At the r²SCAN+rVV10 level, rhombohedral GaSbO$_{3}$ (R$\bar{3}$, #148) shows a Ga 4s orbital occupancy per atom of 0.5, a normalized first moment of the occupied Ga 4s projected density of states about the VBM of -6.26 eV, a Ga 4p orbital occupancy per atom of 0.7, a normalized first moment of the occupied Ga 4p projected density of states about the VBM of -4.16 eV, a Sb 5s orbital occupancy per atom of 1.5 and a normalized first moment of the occupied Sb 5s projected density of states about the VBM of -6.29 eV.
At the r²SCAN+rVV10 level, tetragonal Tl$_{4}$SnTe$_{3}$ (I4/mcm, #140) shows a Tl 6s orbital occupancy per atom of 1.8, a normalized first moment of the occupied Tl 6s projected density of states about the VBM of -5.34 eV, a Tl 6p orbital occupancy per atom of 1.2, a Sn 5s orbital occupancy per atom of 1.9, a normalized first moment of the occupied Sn 5s projected density of states about the VBM of -6.26 eV and a Sn 5p orbital occupancy per atom of 1.8.